{"formula": "reaction IrO(MeCp)* → Ir(MeCp)* + O* on Ir(211)", "xc": "harmonic transition-state theory on r²SCAN+rVV10//rev-vdW-DF2", "remark": "the same calculation in rev-vdW-DF2 missed its lab check on barriers; an adsorbate's ring lies on the surface, and has nearly left its metal", "log10(k_f/s⁻¹) at 200 °C": 8.6, "log10(k_f/s⁻¹) at 300 °C": 9.3, "log10(k_f/s⁻¹) at 400 °C": 9.9}